DFT results

According to r2SCAN+rVV10, one NO molecule in a-SiCN:H (39 at.% H, Si36N22C28H54) (at the limiting constriction of one cell, ringed by 12 Si, 5 C and 7 N atoms, centre 1.37 Å from the nearest atom of the unperturbed matrix, nearest contact O–H at 2.02 Å, in the transition state) (remark: the glass is a bond-switching model; the search can miss sites where the gas takes an electron or reacts; the top is approximate, as no saddle converged) has a rigid-host harmonic ω_max of the guest of 1910 cm⁻¹, a 2nd highest harmonic vibrational wavenumber of the guest in the rigid glass of 270 cm⁻¹, a 3rd highest harmonic vibrational wavenumber of the guest in the rigid glass of 240 cm⁻¹, a 4th largest harmonic wavenumber of the guest species with the host immobilized of 220 cm⁻¹ and a 5th largest harmonic wavenumber of the guest species with the host immobilized of 200 cm⁻¹.
According to PBEsol Born charges, the cell's unreacted Si-H bonds (8, held in place) around the step Si-H* + SiMe3(NMe2) → Si-SiMe3* + HNMe2 on 4H-SiC(0001) slab with one H adsorbed on every first-layer Si atom (cell covering 1.0 square nanometres) (remark: not checked against measurements; rough, from few k-points) has a combined infrared band strength of their stretches prior to the step, for polarisation normal to the surface of 119 km/mol.
At the PBEsol on HSE06 geometries level, an O vacancy (charge 0; 3.6 Å into the amorphous SiO2 from the interface at the Ga face (0001) of GaN; nearest its centre are Si at 1.4 Å, Si at 1.4 Å and O at 2.4 Å) in a stack of SiO2 on the polar faces of GaN (remark: atoms' shifts narrowly missed their lab check; one small model of the interface) shows a defect-induced initial-state ΔE_B(Si 2p) for one atom at a distance of 3.6 Å from the defect center of -0.02 eV.
According to r2SCAN ΔSCF on r2SCAN+rVV10 geometries, a C atom (in C11H24HfN3; bonded to 3 H and N; one of 6 alike) of reacted HfCp(NMe2)3 (turned into C11H24HfN3 (with H from the slab, on O)) on hydroxylated anatase TiO2(001), with 4.7 terminal OH per nm² (coverage 0.78 per nm²) (remark: not checked against measurements; the real surface's full reconstruction is left out; other products may be lower) has a C 1s binding energy shift vs. C bound to 3 H and N in HfCp(NMe2)3 vapor of -0.03 eV, a C 1s core-level shift in the initial-state approximation, referenced to C bonded to 3 H and N in gaseous tris(dimethylamido)cyclopentadienylhafnium of 0.81 eV and a C 1s final-state shift with respect to C bonded to 3 H and N in the free HfCp(NMe2)3 molecule of -0.84 eV.
At the harmonic transition-state theory on r2SCAN+rVV10//rev-vdW-DF2 level, the elementary step CH3N(CH2)NH2* + * → CH3N(CH)NH2* + H* on Ni(111) (remark: the same calculation in rev-vdW-DF2 missed its lab check on barriers) shows a log10 k_fwd (s⁻¹) at 200 °C of 7.6, a log10 k_fwd (s⁻¹) at 300 °C of 8.6, a log10 k_fwd (s⁻¹) at 400 °C of 9.3 and a log10 of the reverse rate constant in s⁻¹ at 300 °C, per site at unit coverages of 7.4.
According to ωB97M-V//ωB97X-D3(BJ), gaseous Fe(CO)4 (name: tetracarbonyliron) (remark: not checked against measurements) has a VDE of the anion of 2.63 eV.
According to PBEsol on r2SCAN geometries, an Cu atom dissolved interstitially in amorphous Pd80Si20 (largest interstitial voids as initial sites, relaxed, arithmetic mean over sites) (remark: not checked against measurements; a learned potential made the glass; some hops end in hardly any well) has an insertion energy at the transition state of the easiest hop, with respect to bulk Cu of 1.27 eV.
At the binary-encounter-Bethe (BEB) theory on Hartree-Fock orbitals with an ωB97M-V threshold level, gaseous TeMeBr (name: bromo(methyl)tellurium) (remark: not checked against measurements) shows a σ_max (total electron-impact ionization) of 12.2 Å² and a peak position of the electron-impact ionization cross section of 59 eV.